Calculated properties

Q: What does PBEsol on HSE06 geometries give for the La–vacancy complex (La_Zr–V_O) in zircon-type ZrSiO₄ (charge +2, spin 1/2, about C1 symmetry, nucleus: O with 1 Si at 1.65 Å and 2 Zr at 2.19 to 2.29 Å, 2.29 Å from the atom with the most spin) (remark: the defect's images may have set the spin's place)?
A: The ¹⁷O A_iso is -31.0 MHz, the ¹⁷O anisotropic hfi parameter (A∥ − a)/2 is -45.1 MHz, the ¹⁷O C_Q is 3.18 MHz and the atomic spin population (Voronoi partitioning) is 0.284 electrons.

Q: What does LAK on r2SCAN geometries give for an O atom (bonded to 3 Ga; 2.81 Å from the defect) at an O vacancy holding two H (charge +2; as one H on metal and a hydroxyl; the missing O was bonded to 3 Ga; nearest metals Ga at 1.9 Å, Ga at 2.3 Å, Ga at 2.5 Å, Ga at 2.7 Å and Ga at 2.9 Å) in amorphous-phase Ga₂O₃ (remark: such values missed their lab check; a learned potential made the glass)?
A: The ¹⁷O C_Q is 4.63 MHz.

Task: estimate the RPBE-D3//r2SCAN+rVV10 result for adsorbed RuO₄ on Si(110):H with every surface Si site bearing one H (coverage 0.80 per nm², reacted: split into RuO3H (with H from the surface, on Si) and O (on Si), 1 Ru-O bond opened) (remark: not checked against measurements; other products may be lower).
Answer: reactive adsorption energy E_ads vs. gas-phase adsorbate (more negative = stronger binding) -4.26 eV

Q: What does hybrid DFT (HSE06) give for C_i near the nitrided SiO₂/4H-SiC(112̄0) interface (0.9 Å deep in the 4H-SiC at interface 2, +2 charge state bonded to 1 C + 2 Si, -2 charge state bonded to 4 Si) (remark: one site in one model; one charge is only metastable; the defect moves or rebonds away from this site; its depth differs with its charge; this method missed its lab check; includes rebonding)?
A: The E_opt(+2 → +1) above E_V of 4H-SiC is 1.43 eV, the energy gained by relaxing the defect in charge state +1 from the geometry of charge state +2 is 1.71 eV and the ΔQ (+2/+1) is 18.0 amu^½ Å.

Q: What does hybrid DFT (HSE06) give for Mg on Ti's site next to a vacancy of O in rutile TiO2 [P42/mnm] (charge -1, spin 1/2, about C1 symmetry, nucleus: O with 3 Ti at 1.88 to 2.05 Å, 2.05 Å from the atom with the most spin, mean of 2 alike)?
A: The ¹⁷O A_iso is 5.20 MHz, the ¹⁷O anisotropic hfi parameter (A∥ − a)/2 is -2.31 MHz, the ¹⁷O C_Q is 1.37 MHz, the asymmetry parameter of the electric-field-gradient (EFG) tensor is 0.83, the atomic spin population (Voronoi partitioning) is 0.015 electrons and the net s-electron spin within the atom's projector augmented-wave sphere is -0.001 electrons.

Q: What does ωB97M-V//ωB97X-D3(BJ) give for the gas-phase protolysis Pt(CH3)3Cp + CH3C(O)OH → Pt(CH3C(O)O)(CH3)2Cp + CH4 (remark: this method missed its lab check on activation energies)?
A: The enthalpy of the singlet transition state relative to the separated reactants at 298 K is 122.9 kJ mol⁻¹.

Q: What does r2SCAN+rVV10 give for one H2 molecule in vitreous GeO₂ (at rest in the lowest-energy site of one cell, centered 2.89 Å from the nearest atom of the pristine glass, shortest contact H–O 2.75 Å) (remark: a learned potential made the glass)?
A: The largest harmonic wavenumber of the guest species with the host immobilized is 4330 cm-1, the 2nd highest harmonic frequency of the guest (host atoms fixed) is 370 cm-1, the 3rd highest guest harmonic frequency in the frozen-host approximation is 320 cm-1, the ω_harm of the guest (4th highest mode, fixed host) is 280 cm-1, the ω_harm of the guest (5th highest mode, fixed host) is 210 cm-1 and the ω_harm of the guest (6th highest mode, fixed host) is 140 cm-1.

Q: What does PBEsol on r2SCAN geometries give for a Ca atom occupying a Ta lattice site (Ca_Ta) in hexagonal TaB₂ [P6/mmm] (remark: not checked against measurements)?
A: The heat of solution of calcium (references: bulk Ca and bulk Ta) is 0.34 eV.

Q: What does r2SCAN+rVV10 give for one Ar atom in amorphous La2Si2O7 (at one cell's lowest site, centred 1.57 Å from the nearest atom of the undisturbed glass, closest contact Ar to O 3.03 Å) (remark: not checked against measurements; a learned potential made the glass; bonds of the glass change)?
A: The energy of solution from the gas phase (negative if energetically favourable) is 0.55 eV and the ZPE term in the dissolution energy is 0.02 eV.

Task: estimate the RPBE on r2SCAN geometries result for vacancy-mediated migration of Ge in hexagonal NbSi₂ [P6₂22] (Si-site substitutional–vacancy pair, vacancy also on the Si site) (remark: not checked against measurements; activation energies built on it missed their lab check).
Answer: E_m in the (001) plane 0.81 eV, E_m (3D), upper bound 0.84 eV and highest saddle-point energy for solute jumps, relative to the most stable solute–vacancy pair 0.46 eV

Q: What does r2SCAN + transition-state theory with a kT/h prefactor give for V_O near the a-SiO₂/β-Ga₂O₃(2̄01) interface (5.1 Å into the amorphous SiO2 from interface 1, total charge 0, reaction: Si-Si + H2 → Si-H + H-Si) (remark: one path at one site in one model; the reactants have a lower arrangement; not checked against measurements)?
A: The lg(k_f/s⁻¹), ZPE-corrected, at 125 °C is -9.0 and the lg(k_f/s⁻¹), ZPE-corrected, at 400 °C is 0.2.

Q: What does HSE06//r2SCAN+rVV10 give for the removal of one surface atom as NH3(g) on GaN(0001), with NH2 on three in four of the top Ga atoms and NH3 on the rest, after adsorbing 5.7 HF per nm² (1.05 nm² cell) (remark: not checked against measurements; an upper bound; the polar slab has an unscreened field)?
A: The energy required for removal at the least strongly held site found, any ligands being taken from the surface is 0.22 eV.

Q: What does RPBE on rescaled rev-vdW-DF2 geometries give for As in place of one Ta atom 0.6 Å below the N-terminated ε-TaN(10-11) surface (As relaxes off the site) (remark: the same calculation in rev-vdW-DF2 missed its lab check on pure metals; metastable, as the impurity lies lower away from the site; reference state: metastable, as a structure with a displaced host atom lies lower)?
A: The segregation energy E_seg with respect to the same type of site at a depth of 3.7 Å (negative if this site is favoured) is -4.12 eV.

Task: estimate the r2SCAN ΔSCF on r2SCAN+rVV10 geometries result for a C atom (in a molecule with no bond to the surface; bonded to 3 H and Si; one of 6 alike) of intact adsorbed SiMe3(NHSiMe3) on a-Si₃N₄ with 4.3 NH₂/nm² and 4.3 NH/nm² (adsorbed at a surface density of 0.86 × 10¹⁴ per cm²) (remark: its lab check passed, but had no case like this; one small patch, and a learned potential made the glass; the surface is metastable, as it has a lower form).
Answer: C 1s BE (vs. E_vac of the adsorbate-free surface, one-point calibration to experiment) 288.27 eV

Q: What does rev-vdW-DF2 on r2SCAN+rVV10 geometries give for the reaction Si-H + HBr → Si-Br + H2 of one molecule with one Si-H bond in a-SiCN:H with 21 at.% H (modeled as Si₄₆N₃₂C₂₆H₂₈) (at one 1.49 Å bond picked for a low transition state, with the attacked Si bonded to H at 1.49, N at 1.81, C at 1.94 and C at 2.13 Å, and the leaving H to 1 Si) (remark: not checked against measurements; the glass is a bond-switching model; this glass's gap and easiest reactions may be those of defects)?
A: The insertion energy of the intact molecule from the gas phase to a site beside the bond in the empty glass is -0.54 eV.

Task: estimate the rev-vdW-DF2 with HSE06 band edges result for a Gd atom occupying a Mg lattice site (Gd_Mg) in tetragonal ZnMgSe₂ [P4̄m2] (ordered compound, μ_i set to the pure elements) (remark: the guest's 4f shell is frozen; not checked against measurements).
Answer: formation energy ΔE_f with the Fermi level at the center of the bandgap -0.50 eV and ground-state defect charge for E_F − E_V = E_g/2 1 e

Q: What does DD-r2SCAN give for the F–vacancy complex (F_O–V_O) in corundum (Al₂O₃) (spin magnetic moments of 0 and 1 μB in charge states +3 and +2, respectively, metastable in charge state +2) (remark: the pair isn't bound at some charges)?
A: The ΔQ (+3/+2) is 2.09 amu^½ Å and the largest atomic displacement between the +3 and +2 charge states is 0.23 Å.

Task: estimate the r2SCAN+rVV10 result for a wurtzite Al₀.₆₇Sc₀.₃₃N(0001) film sandwiched between two Pd(001) electrodes under short-circuit boundary conditions (t_FE = 8 cation layers, ordered alloy (minority-cation zigzag chains), Pd (fcc) strained to the FE, abrupt interfaces, single domain) (remark: not checked against measurements).
Answer: lower principal epitaxial strain of the electrode on the film (tensile positive) 2.2 % and max. principal electrode strain for lattice matching to the film (tensile > 0) 6.7 %

Task: estimate the r2SCAN on HSE06 geometries result for an Ag substitutional (Ag_C) in cubic C [Fd3̄m] (charge +2, spin 1/2, about C3v symmetry, nucleus: C with 4 C at 1.53 to 1.56 Å, 2.55 Å from the atom with the most spin, mean of 6 alike).
Answer: atomic spin population (Voronoi partitioning) 0.009 electrons

Task: estimate the hybrid DFT (HSE06) result for Rh on Si's site in 3C-SiC [F-43m] (net spin 1 μB at charge 0 and 2 μB at charge -1).
Answer: ΔQ (0/-1) 0.72 amu^½ Å and largest atomic displacement between the 0 and -1 charge states 0.06 Å

Task: estimate the PBEsol on r2SCAN geometries result for vacancy-mediated migration of Fe in hexagonal WC [P6̄m2] (C-site substitutional–vacancy pair, vacancy also on the C site) (remark: not checked against measurements).
Answer: solute–vacancy binding energy (positive = attractive) 1.68 eV

Q: What does r2SCAN+rVV10 give for a 5-atom Ni cluster on bare CoSi₂(111), ending in a Si-Co-Si trilayer (energetically preferred 3D or upright adsorption geometry)?
A: The shortest Ni-Ni bond length in the cluster is 2.29 Å, the d_min(Si_surf) is 2.25 Å, the net atomic charge summed over the cluster, Bader method is -0.31 e, the Hirshfeld-partitioned net spin moment on the supported cluster is 3.5 μB and the energy to detach the cluster from the support with its shape held frozen (positive if bound) is 12.91 eV.

Q: What does RPBE give for tetragonal Al₃Nb [I4/mmm] (D0₂₂ structure, uniaxial strain normal to (110), lateral dimensions fixed)?
A: The true tensile stress σ at ε = 18% is 23.9 GPa, the true tensile stress σ at ε = 21% is 24.4 GPa, the true tensile stress σ at ε = 24% is 24.3 GPa and the true tensile stress σ at ε = 27% is 23.7 GPa.

Q: What does hybrid DFT (HSE06) give for the La–W complex (La_Zr–W_Hf) in ZrHfO₄ [Pc] (polar orthorhombic phase, Hf and Zr in alternate (001) planes, charge 0, spin 1/2, about C1 symmetry, nucleus: La with 8 O at 2.29 to 2.89 Å, part of the defect, 3.74 Å from the atom with the most spin) (remark: hardly checked against measurements for such a metal; the isotropic part lacks core polarization)?
A: The A_iso(¹³⁹La) is -0.59 MHz and the ¹³⁹La dipolar hyperfine term A_dip (A∥ = A_iso + 2A_dip) is 0.48 MHz.

Task: estimate the DD-RSH-CAM result for P on O's site in alpha-quartz SiO2 [P3221] (remark: this charge state isn't settled).
Answer: nearest-neighbour P–O distance, charge state +4 1.68 Å and Δr(P) from the lattice site, q = +4 1.45 Å

Q: What does hybrid DFT (HSE06) give for an N vacancy with added H near the interface of Si₃N₄ on the polar faces of GaN (GaN(0001̄)/a-Si₃N₄, N face, interface 2, distance 1.4 Å into a-Si₃N₄) (remark: one site in one model; not checked against measurements)?
A: The energy gain on capture of a free H atom (positive if bound) without change of the charge state 0 is 3.63 eV and the E_bind(H) (isolated-atom reference, exothermic positive, E_F = E_CBM of GaN) is 2.63 eV.

Q: What does binary-encounter-Bethe (BEB) theory on G0W0 levels//ωB97X-D3(BJ) give for gaseous WClBr2 (name: dibromochlorotungsten) (remark: not checked against measurements)?
A: The total electron impact ionisation cross-section at 70 eV is 17.3 Å², the total electron impact ionisation cross-section at 100 eV is 16.3 Å², the total electron impact ionisation cross-section at 200 eV is 12.4 Å², the total electron impact ionisation cross-section at 500 eV is 7.02 Å² and the total electron impact ionisation cross-section at 1000 eV is 4.19 Å².

Q: What does r2SCAN+rVV10 give for the band of the rock of CH3 bonded to N (the 2nd highest in wavenumber of 3 such; 3 modes per cell) at the reacting site after the step N-H* + Hf(NMe2)4 → N-Hf(NMe2)3* + HNMe2 on (NH₂ + H)/AlN(101̄0) at full coverage (one NH₂ atop each surface Al, one H atop each surface N) (simulation cell of 0.9 nm²) (remark: not checked against measurements; noisy force constants; the product may have lower forms)?
A: The IR intensity per cell from the dynamic dipole normal to the surface is 3.8 km/mol.

Task: estimate the r2SCAN+rVV10 with HSE06 band edges result for interstitial Ag (Agᵢ) in cubic CdMg₃Te₄ [P4̄3m] (ordered alloy) (remark: a lower state may be missing; the guest may have taken a host atom's site; such peaks were too low in GaN).
Answer: luminescence band maximum for radiative capture of a hole by the defect with charge -1 1.85 eV

Q: What does hybrid DFT (HSE06) give for V_O near the Al₂O₃/Si(001) interface (depth 6.7 Å in a-Al₂O₃ from interface 2, the lower face of Si(001), with 3 Al nearest neighbours) (remark: one site in one model; shallow levels aren't counted; a lower structure may be missing)?
A: The charge state of lowest formation energy with E_F at the silicon valence band edge is 2 e and the charge state of lowest formation energy at the Si conduction band minimum is 0.00 e.

Q: What does r2SCAN on r2SCAN+rVV10 geometries give for a slab model of the orthorhombic Pca21 Hf₀.₅Zr₀.₅O₂ (100) surface (free-standing, 6 cation layers) (P ∥ c, alternating Hf/Zr planes, 1×2 supercell, unpassivated, 2 Sc_Hf + 1 V_O per 51 Å² cell, dopants in the topmost cation layer of the face with the lower pre-doping vacuum level) (remark: not checked against measurements)?
A: The Sc incorporation energy from bixbyite Sc₂O₃ with monoclinic HfO₂ formed is -0.011 eV per Sc and the change in the vacuum-level step ΔE_vac due to doping (high-E_vac minus low-E_vac surface, labeled before doping) is 0.43 eV.

Q: What does DFT (LDA) give for a bilayer of GaSe-type GaInS2 (S-In-Ga-S from the bottom) on GaSe-type GaInS2 (S-Ga-In-S from the bottom) in AbbA CbbC stacking (anion positions in capital letters, lowest atomic plane first) (remark: not checked against measurements)?
A: The E_VBM − E_vac (top side) is -5.961 eV and the E_CBM w.r.t. the vacuum above the top surface is -4.424 eV.